- CoPd₅ (P6̄m2), (0001)-plane biaxial strain: +1.6%: DFT-LDA net magnetic moment 0.56 μB/atom
- MgZrPd₂ (Cmmm), (100)-plane biaxial strain: +4.5%: mBEEF density of states within about 0.2 eV of the Fermi level 0.696 states/eV per atom